Calculated properties

orthorhombic Ni4Zr3Ge2Si2 (Immm, no. 71) was studied in AM05 (remark: doubtful: it includes the strain energy of another functional's geometry), where its formation energy per atom equals -0.92 eV per atom.

Within HSE06, the (001) surface of Ag2Cu5 (I4/mmm) (11.9 Å film) (remark: doubtful: it includes the strain energy of another functional's geometry) is found to have a specific surface energy of 0.82 J/m^2.

Within r²SCAN, Zr_Mg in zinc-blende magnesium telluride (1 in 16) is found to have a total spin magnetic moment of the cell of 2 Bohr magnetons and a maximum local spin moment of 1.306 Bohr magnetons.

Within GGA-PBEsol, O_N (site 2 of 3) in monoclinic Mo2Nb2CN3 (P2/m, no. 10) (1 in 12) is found to have a density of states N(E) averaged over approximately E_F ± 0.4 eV of 0.325 states/eV per atom.

Se_P in orthorhombic Ga6N3P2As (C222, no. 21) (1 in 4) was studied in MACE-MPA-0 (machine-learned potential), where its substitutional energy equals -0.19 eV.

Within rSCAN, the (001) surface of CaMgS2 (Cmcm) (8.2 Å film) is found to have a calculated minimum vertical band gap of 3.728 eV.

Within r²SCAN, the (11-20) facet of trigonal Al6Cu2CoRh (P3m1, no. 156) (8.1 Å film) (remark: doubtful) is found to have a density of states N(E) averaged over approximately E_F ± 0.2 eV of 0.443 states/eV per atom.

monoclinic aluminum niobate (P2/c, no. 13) was studied in r²SCAN, where its average electron effective mass equals 1.45 m₀.

hexagonal AlAu2Zr (P6_3/mmc, no. 194) was studied in EAM (force field), where its modulus of rigidity (Hill average) equals 13.75 GPa, its isotropic Young's modulus in the Voigt–Reuss–Hill (VRH) scheme equals 39.37 GPa, its second-order elastic constant C11 equals 105.3 GPa, its second-order elastic constant C12 equals 92.57 GPa, its second-order elastic constant C13 equals 76.65 GPa and its second-order elastic constant C33 equals 172.1 GPa.

The (100) surface of Sc5As4S (I4/m) (8.5 Å film) was studied in PET-OMat-S (machine-learned potential), where its specific surface energy equals 0.89 J/m^2.

Sb_Sn in a sheet of Sn2NbS6 (1 in 8) was studied in r²SCAN, where its lattice parameter a equals 6.382 Å, its thickness d from the bottommost to the topmost atom equals 2.850 Å, its average of the 6 shortest interatomic distances from the doping site equals 2.637 Å and its relative variation of the area per atom equals 0.509 %.

Within AM05, the (1 0 0) facet of tetragonal AlPdRhZr (I-4m2, no. 119) (4.1 Å film) is found to have a work function φ of 3.18 eV.

MnO (P-62m) was studied in LDA, where its magnetic moment per atom equals 2.09 μB per atom.

Cu_Ti⁰ (14-fold site) in tetragonal ordered TiNiCuIn0.5Al0.5 (P-4m2, no. 115) (32-atom cell, from the pure elements) was studied in HSE06 (remark: doubtful: it includes the strain energy of another functional's geometry), where its formation energy equals 1.13 eV.

Within r²SCAN, V_Te⁰ in trigonal Bi2La3Te (P-3m1, no. 164) (24-atom cell, from the pure elements) is found to have a formation energy of 4.69 eV.

A neutral N vacancy (site 1 of 2) in Zr3N2 (R3m) (35-atom cell, N-rich) was studied in SevenNet-0 (machine-learned potential), where its formation energy equals 2.80 eV.